Simulation summary

Task: estimate the an independent-particle absorption spectrum (r2SCAN, shifted to HSE06's gap) result for NaAgTa$_{2}$O$_{6}$ (R3, rhombohedral) (gap: HSE06, wavelength: 1310, thickness: 500).
Answer: Abbe number 22.7